Calculated properties

A Te antisite on the Zr site in orthorhombic CaZr2TeO8 (Cmmm) (Δμ at the growth limit of lowest defect ΔH_f) was studied in r2SCAN with HSE06 band edges (remark: further charges may be stable), where its formation energy with Fermi level in mid gap equals 0.37 eV.